DFT results

[LAK] indium monoselenide (InSe) in I4/mcm: cell volume per atom = 31 A^3/atom
[r²SCAN+rVV10] Li2PbWO6 in P4/m (remark: doubtful: it includes the strain energy of another functional's geometry): formation energy = -1.8 eV atom⁻¹
[PBE] Y2FeAlO6 in Fm-3m, 10 GPa: electronic DOS in a window of about ±0.2 eV centered on the Fermi energy = 0.370 states/eV per atom, spin polarization near the Fermi level = -99.99 %, maximum local spin moment = 0.801 Bohr magnetons
[r2SCAN] In4P3Sb in Amm2: cell volume per atom = 28 A^3/atom
[PW91] CsKCrF6 in F-43m: electronic DOS in a window of about ±0.2 eV centered on the Fermi energy = 0.828 states/eV per atom, spin polarization near the Fermi level = 100 %, maximum local spin moment = 1.845 Bohr magnetons
[PBEsol] PbAsO3 in Fm-3m, fixed PbSbO3 cell: mean nearest-neighbor separation = 2.181 Å, average nearest-neighbor distance at the 6-coordinate As site = 2.089 Å
[PBE+D3(BJ)] WMoO4 in Cm, 4.5 GPa: wavenumber of the lowest-lying optical phonon at the Brillouin zone centre (negative if imaginary) = 191.7 cm^-1, one-third of the trace of the high-frequency dielectric tensor = 9.836, long-wavelength refractive index n∞ averaged over polarisation directions = 3.136
[PET-MAD-S 1.6 (machine-learned potential)] HfZr5N6 in Cm, -0.8% biaxial strain in the (001) plane: cell volume per atom = 12 A^3/atom